DFT results

compound, symmetry, case, functional, remark, result
Cu2InAlS4, I-4, In vacancy, HSE06 hybrid DFT, further charges may be stable, (-/2-) thermodynamic transition level above the valence band edge 1.00 eV; (-/2-) thermodynamic transition level below the conduction band edge 1.06 eV; (2-/3-) thermodynamic transition level above the valence band edge 1.43 eV; (2-/3-) thermodynamic transition level below the conduction band edge 0.64 eV
Sc1.5In0.5Ge2O7, C2/m, random alloy, r2SCAN meta-GGA, -, cell volume per atom 12.6 A^3/atom